crystal & system & theory & remark & ⁶⁷Zn quadrupolar coupling constant C_Q [MHz] \\
\hline
amorphous-phase InGaZnO4 & Zn atom (bonded to 3 O; to 4 O without the defect; 1.70 Å from the defect) at an O vacancy holding one H (charge -1; as H on metal; the missing O was bonded to 3 In and 1 Zn; nearest metals Zn at 1.5 Å, Zn at 1.7 Å, Zn at 1.8 Å, Zn at 2.4 Å and Zn at 3.2 Å) & LAK on r²SCAN geometries & such values missed their lab check; a learned potential made the glass; metals trap two of the electrons, and in HSE06 such forms are almost never as stable as charge +1; includes a lasting rearrangement of the glass & 16.6 \\